{"compound": "MgO", "space_group": "Fm-3m", "system": "Ni migration by the interstitial mechanism, path: the lowest for long-range travel, charge +2", "method": "DFT-r2SCAN", "remark": "a rival form or path lies close; the supercell may bias an open shell's anisotropy; not checked against measurements", "strain derivative of the migration barrier for biaxial strain in the (001) plane (tensile positive), minimum over orientations [meV/%]": -291, "highest slope of migration energy vs. tensile biaxial strain in the (001) plane among hop orientations [meV/%]": 137, "smallest signed change in migration barrier per unit tensile strain over all orientations, uniaxial stress along [110] [meV/%]": -146, "highest change in migration barrier per unit tensile strain over all orientations, uniaxial stress along [110] [meV/%]": 65}